T-phase (P42/nmc) HfO<sub>2</sub> (112) film with 8 layers of metal ions and vacuum on both sides, indexed in a 3.6 × 3.6 × 5.2 Å basis, double-sided H<sub>2</sub>O adsorption, 1 per side per 36 Å² cell by r2SCAN+rVV10 (remark: not checked against measurements; it may have no barrier to the lower form; only metastable) → average bond length in cation layer 1 from the surface (averaged over both surfaces) 2.073 Å, average bond length in cation layer 2 from the surface (averaged over both surfaces) 2.102 Å, average bond length in cation layer 3 from the surface (averaged over both surfaces) 2.145 Å, average bond length in cation layer 4 from the surface (averaged over both surfaces) 2.132 Å
free-standing (111) slab of nonpolar orthorhombic (Pbcn) Hf<sub>0.5</sub>Zr<sub>0.5</sub>O<sub>2</sub> with 2 cation layers, indexing cell: 4.9 × 5.7 × 5.2 Å, cation order: alternating Hf/Zr planes, adsorbates: none by r2SCAN+rVV10 (remark: not checked against measurements; it may have no barrier to the lower form; only metastable) → average bond distance in metal layer 1 counting from the face with the higher vacuum energy 2.054 Å, average bond distance in metal layer 2 counting from the face with the higher vacuum energy 2.077 Å
cubic ZrO<sub>2</sub> (111) slab model (space group P-43m, 5 cation layers, no substrate), biaxial strain -4.5%, clean termination, constrained to the original symmetry by r2SCAN+rVV10 (remark: not checked against measurements; keeps its phase only while its symmetry is held) → average bond distance in metal layer 1 counting from the positively polarised surface 2.157 Å, average bond distance in metal layer 2 counting from the positively polarised surface 2.152 Å, average bond distance in metal layer 3 counting from the positively polarised surface 2.154 Å, average bond distance in metal layer 4 counting from the positively polarised surface 2.152 Å, average bond distance in metal layer 5 counting from the positively polarised surface 2.168 Å